At the HSE level, MoGa₁₂ (#204) (remark: doubtful: it includes the strain energy of another functional's geometry) shows an energy of formation of -0.05 eV per atom. At the MACE-MPA-0+D3(BJ) (machine-learned potential) level, SrLu2HfO6 (R-3) shows an energy of formation of -3.62 eV per atom. At the r²SCAN level, BaIn₄As₂ (#12) shows an energy of formation of -0.39 eV per atom. At the MACE-MPA-0 (machine-learned potential) level, HfPdPb (#216) shows an energy of formation of -0.42 eV per atom. According to PET-OMat-S (machine-learned potential), SrCuZnGe₂ (#119) has an energy of formation of -0.38 eV per atom. At the GGA-PBEsol level, ordered AgAl₀.₂₅Ga₀.₇₅S₂ (#5) shows an energy of formation of -0.58 eV per atom. At the HSE level, In₆S₂OSe₆ (#44) shows an energy of formation of -0.70 eV per atom. At the AM05 level, ordered Mo₀.₅W₀.₅RuNi₂Si₅ (#5) (remark: doubtful: it includes the strain energy of another functional's geometry) shows an energy of formation of -0.34 eV per atom.